| Compound | Symmetry | Case | Method | Remark | Result |
|---|---|---|---|---|---|
| TlTaF6 | R-3m | (11-20) surface, 3.9 Å film | MS1 | doubtful: it includes the strain energy of another functional's geometry | surface energy σ 0.07 J m⁻² |
| kesterite copper zinc tin sulfide | - | substitutional Co impurity at the Zn site, 1-in-4 replacement | PET-OMat-S (machine-learned potential) | - | substitution energy E_sub 1.12 eV |